Computed values

A neutral Rh-on-Hf antisite in HfRh2Zn in Fm-3m (32-atom cell) was studied in r²SCAN+SOC, where its density of states within about 0.4 eV of the Fermi level equals 0.342 states/eV per atom.

Ti2In5 in P4/mbm was studied in DFT (LDA), where its density of states within about 0.4 eV of the Fermi level equals 0.691 states/eV per atom.

Within hybrid DFT (HSE06), a zirconium dopant on a hafnium site (site 5 of 5) in rhombohedral Hf5Ti2C3N4 in R3m (doped with 6.67% zirconium) is found to have a density of states within about 0.4 eV of the Fermi level of 0.204 states/eV per atom.

Within HISS, a neutral vacancy on the cobalt sublattice in orthorhombic TiCoAl4 in Amm2 (36-site supercell) is found to have a density of states within about 0.4 eV of the Fermi level of 0.357 states/eV per atom.

Within DFT (r2SCAN), trigonal Sn3Ge4C in P3m1 is found to have a density of states within about 0.4 eV of the Fermi level of 0.127 states/eV per atom.

A germanium dopant on an indium site in monoclinic Y4InS2 in P2_1/m (1 out of 4) was studied in r²SCAN-L, where its density of states within about 0.4 eV of the Fermi level equals 0.632 states/eV per atom.

A neutral Fe vacancy in FeCu4S4 in I-42m (36-atom cell) was studied in DFT (PBEsol), where its density of states within about 0.4 eV of the Fermi level equals 0.516 states/eV per atom, its spin polarisation near the Fermi level equals 28.97 %, its net spin moment of the cell equals 9.691 μB and its largest spin moment on one atom equals 2.728 μB.

Within vdW-DF2, hexagonal Mg3ZnAl3 in P6_3/m (remark: doubtful) is found to have a density of states within about 0.4 eV of the Fermi level of 0.370 states/eV per atom.